Simulation summary

orthorhombic CaMoO3 (Pnma, No. 62), bands: r2scan | r2SCAN | bandwidth W of the frontier d states 3.04 eV | magnitude of the largest tight-binding hopping matrix element of the frontier d bands 0.378 eV | spread in frontier d-orbital energies εd 0.24 eV
cubic MgMo2O4 (Fd-3m, No. 227), bands: r2scan | r2SCAN | bandwidth W of the frontier d states 3.20 eV | magnitude of the largest tight-binding hopping matrix element of the frontier d bands 0.516 eV | spread in frontier d-orbital energies εd 0.18 eV